First-principles data

PbSnIn2 in I-4m2 (uniaxial strain ∥ [010]: -1%) was studied in r²SCAN+rVV10 (remark: doubtful), where its mean Fermi velocity equals 10.13 10⁵ m/s.